Simulation summary

Q: What does DFT-HSE06 give for a Si dangling bond (backed by three Si) with P in place of the Si near the interface of HfSiO4 on Si(001) (0.6 Å into the Si from interface 2, the lower (001) face of Si against HfSiO4) (remark: one site in one model; shallow levels aren't counted)?
A: The stable charge across the gap of Si is 0.00 e.